Task: estimate the HSE06 + SOC result for electrons in SrY2O4 (Cmcm).
Answer: Seebeck coefficient at 900 K (doping 1e+18 per cm³) -602 μV/K, Seebeck coefficient at 900 K (doping 1e+19 per cm³) -404 μV/K, Seebeck coefficient at 900 K (doping 1e+20 per cm³) -214 μV/K and Seebeck coefficient at 900 K (doping 1e+21 per cm³) -70 μV/K

Task: estimate the r2SCAN meta-GGA result for Re3P4 (C2/m).
Answer: mean phonon frequency (Re) 162 cm-1 and mean phonon frequency (P) 333 cm-1

Task: estimate the r2SCAN meta-GGA result for Sr3CaMn2O5S2 (I-4m2) (at 300 K).
Answer: cubic forces at classical thermal displacements percent of harmonic 16, four phonon percent of heat carrying phonons scattering 10 and tunnelling percent of conductivity 8

Task: estimate the r2SCAN + SOC result for electron transport in monoclinic InGa<sub>2</sub>N<sub>3</sub> (No. 9).
Answer: Seebeck coefficient at 600 K (doping 1e+18 per cm³) -317 μV/K, Seebeck coefficient at 600 K (doping 1e+19 per cm³) -142 μV/K and Seebeck coefficient at 600 K (doping 1e+20 per cm³) -45 μV/K